Calculated properties

Crystal  Case  Theory  Remark  Intrinsic Ec from the steepest slope of the path (forward) [MV/cm]  Backward intrinsic coercive field (maximum-slope estimate from the switching path) [MV/cm]
polar orthorhombic (Pca21) Hf0.5Zr0.5O2 with Ce on 6.25% of the cation sites  (111) film at -1% biaxial strain, one quasi-random Hf15Zr15Ce2O64 cell, uniform polarization reversal with oxygen crossing the cation planes, through Pbcm  r²SCAN  the same calculation in r2SCAN+rVV10 missed its lab check; real films switch at far lower fields  16.1  16.0
Ti-substituted Pca2₁ Hf0.5Zr0.5O2, 6.25% of cation sites  (111) film at -2% biaxial strain, one quasi-random Hf15Zr15Ti2O64 cell, uniform polarization reversal with the polar and spacer layers swapping roles  GGA-PBEsol  the same calculation in r2SCAN+rVV10 missed its lab check; real films switch at far lower fields  10.7  10.3
Er-substituted wurtzite AlN (50% cation-site substitution)  stress-free, one quasi-random Al24Er24N48 cell, uniform polarization reversal through the layered hexagonal structure  r2SCAN+rVV10  this method missed its lab check; real films switch at far lower fields  14.3  14.5
Ca-doped polar orthorhombic HfO2 (Pca2₁) with Ca on 3.12% of cation sites and charge-compensating vacancies on 1.56% of O sites  (001) film at -2% biaxial strain, one quasi-random Hf31CaO63 cell, uniform polarization reversal with the polar and spacer layers swapping roles  GGA-PBEsol  the same calculation in r2SCAN+rVV10 missed its lab check; real films switch at far lower fields  14.4  13.9